When the Al–Y complex (Al_Hf–Y_Hf) in HfO2 (Pca2_1, No. 29) (energetically preferred configuration in each charge state) is calculated with r2SCAN meta-GGA (remark: not checked against measurements), the relaxation volume (charge -2, Fermi level at the valence band top) is 5.1 Å³, the relaxation volume (charge -2, Fermi level at the conduction band bottom) is 1.5 Å³, the slope of the formation energy with tensile biaxial strain in the (001) plane (charge -2, Fermi level at the valence band top) is -52 meV/% and the slope of the formation energy with tensile strain under uniaxial stress along [100] (charge -2, Fermi level at the valence band top) is 8 meV/%.

When the P–S complex (P_Si–S_C) in 4H-SiC (P6_3mc, No. 186) (energetically preferred configuration in each charge state) is calculated with r2SCAN meta-GGA (remark: the pair may not be bound; not checked against measurements), the relaxation volume (charge +2, Fermi level at the valence band top) is 9.2 Å³, the relaxation volume (charge +2, Fermi level at the conduction band bottom) is 9.9 Å³, the slope of the formation energy with tensile biaxial strain in the (001) plane (charge +2, Fermi level at the valence band top) is -329 meV/%, the slope of the formation energy with tensile strain under uniaxial stress along [100] (charge +2, Fermi level at the valence band top, minimum over orientations) is -148 meV/% and the slope of the formation energy with tensile strain under uniaxial stress along [100] (charge +2, Fermi level at the valence band top, maximum over orientations) is -100 meV/%.

When the N–N complex (N_O–N_O) in theta-Al2O3 (energetically preferred configuration in each charge state) is calculated with DD-r2SCAN (remark: the pair may not be bound; not checked against measurements), the relaxation volume (charge -2, Fermi level at the valence band top) is 7.6 Å³, the relaxation volume (charge -2, Fermi level at the conduction band bottom) is -6.9 Å³, the slope of the formation energy with tensile biaxial strain in the (001) plane (charge -2, Fermi level at the valence band top) is -171 meV/% and the slope of the formation energy with tensile strain under uniaxial stress along [100] (charge -2, Fermi level at the valence band top) is -54 meV/%.

When Mn on Ga's site next to S on N's site in wurtzite GaN (P63mc) (in its lowest form at each charge) is calculated with HSE06 hybrid DFT (remark: not checked against measurements), the relaxation volume (charge +1, Fermi level at the valence band top) is 13.5 Å³, the relaxation volume (charge +1, Fermi level at the conduction band bottom) is 19.6 Å³, the slope of the formation energy with tensile biaxial strain in the (001) plane (charge +1, Fermi level at the valence band top) is -285 meV/%, the slope of the formation energy with tensile strain under uniaxial stress along [100] (charge +1, Fermi level at the valence band top, minimum over orientations) is -146 meV/% and the slope of the formation energy with tensile strain under uniaxial stress along [100] (charge +1, Fermi level at the valence band top, maximum over orientations) is -72 meV/%.